Hf3Mn2Pd (P4/mmm), (110) surface, 9.0 Å film; DFT-PBEsol; work function: 4.3 eV
(001) Au5Ag2In3 surface (C2/c), 7.7 Å slab; SOGGA; work function: 4.5 eV
SbSe2 (R-3m), 2D sheet, 2L; DFT (LDA) (remark: doubtful: the result may have an error that comes from the set-up or the analysis); work function: 5.5 eV
La2Pd6P, (0001) slab, thickness: approx. 11 Å, indexing: ordered cell, substitution: Pt for outermost Pd; TASK; work function: 3.9 eV
TaCo (Cmcm), (010) surface, 12.4 Å film; r2SCAN+rVV10; work function: 4.0 eV
(010) Rh3Co7 surface (Amm2), 12.8 Å slab; DFT-PBEsol; work function: 4.5 eV
Ti2MnTe6, V_Ti^{0} defect in a sheet, supercell of 27 atoms; DFT-r2SCAN; work function: 4.9 eV
(100) PtNi3 surface (I4/mmm), 7.2 Å slab; r2SCAN+rVV10; work function: 5.1 eV
(100) TbAu2Si2 surface (I4/mmm), 6.4 Å slab; DFT-HSE06; work function: 4.4 eV
(110) LaSc2Al3 surface (P4/mmm), 4.9 Å slab; HSE12s+SOC; work function: 3.1 eV
Ge3Si2C (P3m1), (11-20) surface, 5.5 Å film; r2SCAN+rVV10; work function: 4.8 eV
(110) LaYAg2 surface (Fm-3m), 10.4 Å slab; DFT-HSE06; work function: 3.0 eV
(001) Ca4IrCu surface (C2/c), 10.6 Å slab; DFT-PBEsol; work function: 2.8 eV
(100) Nb2MoGa2 surface (P4/mbm), 10.1 Å slab; r2SCAN+SOC; work function: 4.3 eV
TaWS3Se (Cm), 2D sheet, 2L; HSE06+D3(BJ) (remark: doubtful); work function: 6.1 eV
(100) Sc5Al3 surface (I4/mmm), 8.7 Å slab; DFT-PBEsol; work function: 3.5 eV